DFT results

With PBEsol on HSE06 geometries, we obtain for a vacancy–Sb defect pair (V(Ge)–Sb(Ge)) in diamond-cubic germanium (at the measured lattice, charge -1, spin 1, about C3v symmetry, nucleus: Sb with 3 Ge at 2.66 Å, part of the defect, 3.36 Å from the atom with the most spin) (remark: the ground state is unsure; probably depends on the cell's size) a quadrupole coupling eQVzz/h of ¹²¹Sb of 65.7 MHz and a net spin on the atom (in its Voronoi cell) of 0.015 electrons.